1. P42/nmc ZrO2(001) with a Pa-3 PtP2(100) overlayer: r²SCAN+rVV10 work of separation 1.17 J/m², shortest distance across 1.64 Å, interface dipole 0.88 eV
2. Fddd TiGe2(010)/P63/mmc MoS2(0001) interface: r²SCAN+rVV10 with HSE06 band edges (remark: this method failed a lab check: a barrier's change between two metals on one substrate) electron barrier 0.42 eV, hole barrier 1.03 eV
3. F-43m AlAs(110) with a R-3c AlF3(10-14) overlayer: r²SCAN+rVV10 work of separation 0.90 J/m², shortest distance across 1.80 Å, interface dipole 1.63 eV
4. Pnnm FeAs2(101)/Fd-3m ZnGa2O4(100) junction: r²SCAN+rVV10 with HSE06 band edges valence offset (film less substrate) 3.82 eV, conduction offset (film less substrate) 0.73 eV
5. SrGeO3/KTaO3 on SrTiO3(001): a dielectric-dependent hybrid + spin-orbit coupling (remark: this method failed a lab check: barrier for electrons) electron barrier from the first layer into the second 1.204 eV
6. film of HfSn on InGaP2(001): r2SCAN interface energy -0.04 J/m²
7. F-43m TbNiSb(100) with a P63/m Ba4Ta2O9(10-12) overlayer: r²SCAN+rVV10 work of separation 1.05 J/m², shortest distance across 1.85 Å, interface dipole -1.79 eV
8. Fm-3m Al(100) on P42/mnm FeGa3(001): r²SCAN+rVV10 (remark: this method failed a lab check: work of separation) work of separation 2.20 J/m²
9. F-43m AlP(110)/F-43m AlAs(110) junction: r²SCAN+rVV10 with dielectric-dependent hybrid r²SCAN band edges valence offset (film less substrate) -0.72 eV
10. ScAl3 on 4H-SiC(000-1): r2SCAN interface energy 1.63 J/m²
11. Fm-3m Ag(111) with an Aea2 Si2CN4(100) overlayer: r²SCAN+rVV10 (remark: this method missed its lab check) static permittivity of the film along the normal 5.12
12. amorphous Be2Ta2O7 on GaN: r2SCAN (remark: a learned potential made the glass) insulator density 5.757 g/cm³, insulator's optical permittivity 3.471
13. C2/c Al2Ge2O7(100) with a Pnma TiSi(110) overlayer: r²SCAN+rVV10 (remark: this method failed a lab check: work of separation) work of separation 1.52 J/m²
14. Ag(111) deposited on MgTiO3(10−14): r²SCAN+rVV10 spacing 1.98 Å
15. Ru(0001) deposited on B-terminated VB2(0001): r²SCAN+rVV10 work of separation 4.98 J/m², work of adhesion (at most twice the metal's surface energy) 4.98 J/m², contact angle 58 degrees, spacing 1.90 Å
16. F-43m LiZnP(110) with a F-43m GaP(110) overlayer: r²SCAN+rVV10 work of separation 1.68 J/m², shortest distance across 2.41 Å, interface dipole 0.97 eV